Calculations on HfTiSnPtSe₈ [P2/m] with r²SCAN+D3(BJ) (remark: doubtful: the cell and its end members may not have kept one structure) yield an alloy formation enthalpy from the P2/m parent compounds Hf₂SnPtSe₈ and Ti₂SnPtSe₈ of 0.815 meV atom⁻¹.